Relaxed structures from a DFT study of cyclo[CH(SiI3)CHCHCHCH] adsorbed on Mo/Si-terminated tetragonal MoSi2(110)

They can include metastable forms and reference structures, such as a clean host or a free molecule. Learned potentials proposed many of the starting structures, and made any amorphous part.

A slab (C5H5I3Mo28Si57), relaxed in rev-vdW-DF2 with the first 42 atoms held:
98
Lattice="12.0174 0 0 -6.0044 10.4182 0 0 0 27.5" pbc="T T F"
Si 10.746 0.245 6
Mo 8.155 0.744 6
Si 5.564 1.243 6
Si 3.021 1.733 6
Mo 0.43 2.232 6
Si 9.857 2.732 6
Si 7.314 3.222 6
Mo 4.723 3.721 6
Si 2.132 4.22 6
Si -0.411 4.71 6
Mo -3.002 5.209 6
Si 6.424 5.708 6
Si 3.881 6.198 6
Mo 1.29 6.697 6
Si -1.301 7.197 6
Si -3.844 7.686 6
Mo 5.583 8.186 6
Si 2.992 8.685 6
Si 0.449 9.175 6
Mo -2.142 9.674 6
Si -4.733 10.173 6
Mo 0 0 8.273
Si 9.426 0.499 8.273
Si 6.884 0.989 8.273
Mo 4.293 1.488 8.273
Si 1.702 1.988 8.273
Si -0.841 2.477 8.273
Mo 8.585 2.977 8.273
Si 5.994 3.476 8.273
Si 3.451 3.966 8.273
Mo 0.86 4.465 8.273
Si -1.731 4.964 8.273
Si 7.744 5.454 8.273
Mo 5.153 5.953 8.273
Si 2.562 6.452 8.273
Si 0.019 6.942 8.273
Mo -2.572 7.441 8.273
Si 6.854 7.941 8.273
Si 4.312 8.431 8.273
Mo 1.721 8.93 8.273
Si -0.871 9.429 8.273
Si -3.413 9.919 8.273
Mo 8.157 0.754 10.522
Mo 0.428 2.235 10.51
Mo 4.716 3.722 10.548
Mo 9.016 5.195 10.523
Mo 1.284 6.697 10.508
Mo 5.578 8.18 10.518
Mo -2.142 9.682 10.519
Si 10.744 0.246 10.56
Si 5.562 1.256 10.581
Si 3.015 1.734 10.572
Si 9.859 2.73 10.57
Si 7.305 3.224 10.616
Si 2.131 4.221 10.564
Si -0.41 4.709 10.568
Si 6.42 5.697 10.581
Si 3.874 6.199 10.569
Si -1.301 7.196 10.558
Si -3.845 7.684 10.553
Si 2.99 8.684 10.565
Si 0.447 9.178 10.558
Si -4.731 10.174 10.563
Mo 0.869 4.471 12.723
Mo -2.578 7.434 12.703
Mo 1.713 8.937 12.712
Mo 6.009 10.415 12.709
Si 9.409 0.464 12.809
Si 6.899 0.989 12.793
Mo 4.281 1.456 12.769
Si 1.658 1.986 12.813
Si -0.81 2.479 12.819
Mo 8.617 2.969 12.784
Si 3.487 3.958 12.81
Si -1.731 4.991 12.812
Si 7.764 5.452 12.795
Mo 5.152 5.986 12.764
Si 2.528 6.468 12.804
Si 0.038 6.94 12.819
Si 6.85 7.973 12.803
Si 4.333 8.455 12.814
Si -0.891 9.388 12.803
Si -3.399 9.889 12.812
Si 5.969 3.481 13.172
I 4.371 1.283 15.59
I 8.686 2.919 15.639
I 5.29 6.118 15.581
Si 6.023 3.509 15.749
C 5.977 3.425 17.726
H 6.318 2.39 17.901
H 3.722 3.152 17.988
C 4.608 3.739 18.217
H 7.907 4.555 18.19
C 6.83 4.484 18.323
C 4.662 4.881 18.957
C 6.036 5.342 19.023
H 3.813 5.38 19.422
H 6.371 6.237 19.546

A slab (C5H5I3Mo28Si57), relaxed in rev-vdW-DF2 with the first 42 atoms held:
98
Lattice="12.0174 0 0 -6.0044 10.4182 0 0 0 27.5" pbc="T T F"
Si 10.746 0.245 6
Mo 8.155 0.744 6
Si 5.564 1.243 6
Si 3.021 1.733 6
Mo 0.43 2.232 6
Si 9.857 2.732 6
Si 7.314 3.222 6
Mo 4.723 3.721 6
Si 2.132 4.22 6
Si -0.411 4.71 6
Mo -3.002 5.209 6
Si 6.424 5.708 6
Si 3.881 6.198 6
Mo 1.29 6.697 6
Si -1.301 7.197 6
Si -3.844 7.686 6
Mo 5.583 8.186 6
Si 2.992 8.685 6
Si 0.449 9.175 6
Mo -2.142 9.674 6
Si -4.733 10.173 6
Mo 0 0 8.273
Si 9.426 0.499 8.273
Si 6.884 0.989 8.273
Mo 4.293 1.488 8.273
Si 1.702 1.988 8.273
Si -0.841 2.477 8.273
Mo 8.585 2.977 8.273
Si 5.994 3.476 8.273
Si 3.451 3.966 8.273
Mo 0.86 4.465 8.273
Si -1.731 4.964 8.273
Si 7.744 5.454 8.273
Mo 5.153 5.953 8.273
Si 2.562 6.452 8.273
Si 0.019 6.942 8.273
Mo -2.572 7.441 8.273
Si 6.854 7.941 8.273
Si 4.312 8.431 8.273
Mo 1.721 8.93 8.273
Si -0.871 9.429 8.273
Si -3.413 9.919 8.273
Mo 8.157 0.755 10.522
Mo 0.428 2.234 10.509
Mo 4.716 3.722 10.544
Mo 9.015 5.195 10.523
Mo 1.284 6.698 10.508
Mo 5.578 8.177 10.52
Mo -2.143 9.683 10.521
Si 10.745 0.245 10.56
Si 5.562 1.256 10.58
Si 3.015 1.734 10.573
Si 9.861 2.73 10.568
Si 7.304 3.224 10.616
Si 2.13 4.222 10.561
Si -0.411 4.709 10.568
Si 6.42 5.695 10.582
Si 3.875 6.199 10.571
Si -1.301 7.197 10.558
Si -3.846 7.683 10.555
Si 2.99 8.684 10.565
Si 0.446 9.179 10.56
Si -4.732 10.173 10.564
Mo 0.87 4.472 12.721
Mo -2.578 7.433 12.705
Mo 1.713 8.94 12.713
Mo 6.008 10.412 12.709
Si 9.409 0.465 12.808
Si 6.897 0.995 12.793
Mo 4.276 1.464 12.773
Si 1.655 1.986 12.812
Si -0.807 2.478 12.817
Mo 8.622 2.97 12.781
Si 3.486 3.959 12.797
Si -1.731 4.993 12.81
Si 7.76 5.452 12.796
Mo 5.146 5.977 12.768
Si 2.525 6.471 12.803
Si 0.039 6.941 12.82
Si 6.848 7.969 12.809
Si 4.333 8.45 12.813
Si -0.895 9.391 12.809
Si -3.398 9.891 12.813
Si 5.992 3.469 13.182
I 4.242 1.402 15.601
I 8.743 2.939 15.624
I 5.148 6.035 15.598
Si 6.093 3.444 15.758
C 5.993 3.458 17.735
H 4.92 3.667 17.888
H 6.013 1.202 18.103
H 6.856 5.54 18.121
C 6.474 2.168 18.295
C 6.923 4.47 18.304
C 7.586 2.404 19.045
C 7.863 3.828 19.051
H 8.182 1.649 19.555
H 8.698 4.3 19.567

A slab (C5H5I3Mo28Si57), relaxed in rev-vdW-DF2 with the first 42 atoms held:
98
Lattice="12.0174 0 0 -6.0044 10.4182 0 0 0 27.5" pbc="T T F"
Si 10.746 0.245 6
Mo 8.155 0.744 6
Si 5.564 1.243 6
Si 3.021 1.733 6
Mo 0.43 2.232 6
Si 9.857 2.732 6
Si 7.314 3.222 6
Mo 4.723 3.721 6
Si 2.132 4.22 6
Si -0.411 4.71 6
Mo -3.002 5.209 6
Si 6.424 5.708 6
Si 3.881 6.198 6
Mo 1.29 6.697 6
Si -1.301 7.197 6
Si -3.844 7.686 6
Mo 5.583 8.186 6
Si 2.992 8.685 6
Si 0.449 9.175 6
Mo -2.142 9.674 6
Si -4.733 10.173 6
Mo 0 0 8.273
Si 9.426 0.499 8.273
Si 6.884 0.989 8.273
Mo 4.293 1.488 8.273
Si 1.702 1.988 8.273
Si -0.841 2.477 8.273
Mo 8.585 2.977 8.273
Si 5.994 3.476 8.273
Si 3.451 3.966 8.273
Mo 0.86 4.465 8.273
Si -1.731 4.964 8.273
Si 7.744 5.454 8.273
Mo 5.153 5.953 8.273
Si 2.562 6.452 8.273
Si 0.019 6.942 8.273
Mo -2.572 7.441 8.273
Si 6.854 7.941 8.273
Si 4.312 8.431 8.273
Mo 1.721 8.93 8.273
Si -0.871 9.429 8.273
Si -3.413 9.919 8.273
Mo 8.151 0.75 10.523
Si 5.564 1.242 10.549
Si 3.021 1.724 10.543
Mo 4.72 3.713 10.52
Mo 9.01 5.198 10.512
Mo 1.293 6.715 10.512
Mo 5.596 8.208 10.544
Mo -2.137 9.67 10.5
Si 10.76 0.254 10.602
Mo 0.419 2.217 10.554
Si 9.858 2.737 10.6
Si 7.31 3.225 10.582
Si 2.133 4.227 10.567
Si -0.414 4.72 10.557
Si 6.424 5.705 10.561
Si 3.886 6.197 10.559
Si -1.295 7.19 10.558
Si -3.848 7.681 10.575
Si 3 8.689 10.555
Si 0.436 9.175 10.558
Si -4.737 10.173 10.572
Mo 4.262 1.45 12.692
Mo 0.855 4.495 12.705
Mo 5.161 5.942 12.71
Mo -2.557 7.433 12.702
Mo 1.759 8.942 12.726
Si 9.387 0.534 12.759
Si 6.848 0.974 12.771
Si 1.753 2.118 12.812
Mo 8.571 2.971 12.81
Si 5.943 3.453 12.835
Si -1.744 4.989 12.795
Si 7.768 5.487 12.796
Si 2.54 6.426 12.786
Si 0.054 6.963 12.837
Si 4.333 8.367 12.799
Si -0.884 9.405 12.83
Si -3.375 9.867 12.75
Si -0.823 2.548 12.905
Si 3.493 3.984 12.856
Si 6.841 7.916 12.914
Mo 5.953 10.406 12.96
Si 4.649 10.381 15.232
I 1.639 1.041 15.289
H 7.614 1.527 15.34
C 8.541 2.095 15.273
C 8.587 3.501 15.268
H 7.7 4.133 15.307
I 2.358 8.926 15.494
C -2.138 3.911 15.806
H -1.809 4.947 15.892
C 9.788 1.575 15.954
C -1.426 2.817 16.18
H -0.43 2.823 16.619
H 9.459 1.166 16.933
I 5.613 9.263 17.336
